DFT-r2SCAN predicts that BaPbZrSnO6 (space group #25) (remark: doubtful: it includes the strain energy of another functional's geometry) has a mixing enthalpy with respect to P4mm Pb2ZrSnO6 and P4mm Ba2ZrSnO6 of 6.512 meV atom⁻¹.